crystal & space group & system & theory & remark & result \\
\hline
GeSi3 & Cc & uniaxial strain ∥ [100]: -1.5% & r²SCAN & - & density of states within about 0.2 eV of the Fermi level 0.074 states/eV per atom; energy relative to the unstrained cell 2.239 meV/atom; uniaxial stress, positive in tension -2.511 GPa \\
AgSiP & R3m & - & vdW-DF3-opt2 & - & formation energy 0.0 eV/atom \\
Y4ZrTiZn6 & C2/m & - & GGA-PBEsol & - & volume 20 Å³/atom \\
ScTa3Zr2 & P-62m & - & r²SCAN & - & density of states within about 0.2 eV of the Fermi level 1.237 states/eV per atom \\
NbCoNiAl & F-43m & at a pressure of 4.5 GPa & SevenNet-l3i5 (machine-learned potential) & without LO-TO splitting & highest zone-center phonon 246 cm-1 \\
Y6AlSn & P4/mmm & constrained to the Sc6AlSn lattice & optB88-vdW & - & theoretical band gap 0.0 eV \\
Ta3Ti5 & P4/mmm & - & HSE & - & volume 18 Å³/atom \\
LaNiAl4Ge2 & R-3m & -1% biaxial strain in the (0001) plane & r²SCAN & - & strain normal to the (0001) plane 0.573 % \\